Calculated properties

In2Ga2S3Se3 [C2]; PET-OMAD-S (machine-learned potential) (remark: without LO-TO splitting); highest Γ-point phonon frequency 317 cm⁻¹
Cu3Sn2Bi [P63/mmc], (10-10) surface, 3.6 Å film; HISS (remark: doubtful: it includes the strain energy of another functional's geometry); surface energy 0.48 J m⁻²
MoRu5 [P-6m2], Ni incorporated on the Ru sublattice (Ni_Ru) (site 4 of 6), 3.33% Ni-doped; r2SCAN+SOC; average DOS within approximately ±0.4 eV of the Fermi level 0.890 states/eV per atom
ordered InSe0.75S0.25, nanosheet; HSE03 (remark: doubtful); ionization potential (IP) 6.40 eV